Computed values

1. KNaZnTe2 (space group I-4m2): WC harmonic mean of the directional hole effective masses 0.524 m₀, isotropic shear modulus μ (Hill approximation) 6.46 GPa, isotropic Young's modulus in the Voigt–Reuss–Hill (VRH) scheme 17.42 GPa, elastic stiffness c11 39.91 GPa, elastic stiffness c12 9.85 GPa